Within DD-r2SCANH, cubic CaSiO3 perovskite is found to have a calculated band gap Eg of 7.34 eV.
Within BEEF-vdW, PbSnS2 in P4/mmm is found to have a calculated band gap Eg of 0.00 eV. Measurements on PbSnS2 (Pnma) find an optical gap of 1.05 eV.
Within DD-PBE0, Rb3TaSeTe3 in R3m is found to have a calculated direct band gap of 2.686 eV.
ordered CdS0.5Se0.25Te0.25 in P3m1 (-2% [0001] uniaxial strain) was studied in MACE-MPA-0 (machine-learned potential) (remark: without LO-TO splitting), where its highest phonon wavenumber at q = 0 (without LO–TO splitting) equals 265 cm-1.
Within SevenNet-l3i5 (machine-learned potential), YGaPbSi in P4/mmm is found to have a cell volume per atom of 23.2 A^3/atom.
Within PET-OMat-S (machine-learned potential), ordered Ga0.2Sc0.8N in R-3m is found to have a Voigt–Reuss–Hill shear modulus of 108.0 GPa, a Hill-averaged Young's modulus of 274.1 GPa, a C11 of 388.5 GPa, a C12 of 121.4 GPa, a C13 of 89.71 GPa and a C33 of 400.7 GPa.
Within MACE-MPA-0 (machine-learned potential), Ti5Ni6Al in Immm is found to have a Voigt–Reuss–Hill shear modulus of 31.89 GPa, a Hill-averaged Young's modulus of 88.87 GPa, a VRH Poisson's ratio of 0.393, a polycrystalline P-wave velocity of 5.344 km/s, a polycrystalline shear wave velocity of 2.241 km/s and an elastic-constant Debye temperature TD of 317.1 K.
CdHgZn2S4 in Fmm2 was studied in GGA-PBEsol, where its ΔE relative to the I-4 configuration equals 10.66 meV atom⁻¹.
IrNi4Ag in P3m1 was studied in GGA-PBEsol, where its bulk modulus K equals 217 GPa.
Within r2SCAN meta-GGA, SnTi3C2Se2 in P3m1 is found to have a N(E) within ~0.2 eV of EF of 0.372 states/eV per atom.
Au5Zn3 in P4/mmm (under 10 GPa pressure) was studied in GGA-PBEsol, where its cell volume per atom equals 15.0 A^3/atom.
Within r2SCAN meta-GGA, C14 Laves phase TiCr2 (-1% (0001) biaxial strain) is found to have a length of lattice vector a of 4.806 Å, a lattice parameter c of 7.866 Å, a D_calc of 6.409 g/cm3, an average nearest-neighbor distance of 2.513 Å, a shortest bond length from Ti to its first coordination sphere of 2.796 Å and a maximum first-shell bond length around titanium of 2.981 Å. Measurements on unstrained TiCr2 (hexagonal, P63/mmc) find a = 4.932 Å.
Within rMS-RPBEl, W3Te4 in P6_3/m is found to have a N(E) within ~0.4 eV of EF of 0.592 states/eV per atom.
Ni2Ag2Cu3Al3 in Cm was studied in PET-OMat-S (machine-learned potential), where its Voigt–Reuss–Hill shear modulus equals 28.21 GPa, its Hill-averaged Young's modulus equals 78.14 GPa, its VRH Poisson's ratio equals 0.385, its polycrystalline P-wave velocity equals 4.616 km/s, its polycrystalline shear wave velocity equals 1.996 km/s and its elastic-constant Debye temperature TD equals 277.4 K.
Within DFT-LDA, RuNi2AlC in P4/mmm is found to have a cell volume per atom of 10.8 A^3/atom.
Within HSE06 hybrid DFT, CV2 in P-3m1 (-1% biaxial strain in the (11-20) plane) is found to have an average vF of 2.874 10⁵ m/s, an E(ε) − E(0) of 3.225 meV atom⁻¹ and an average in-plane stress (tensile positive) of -5.033 GPa.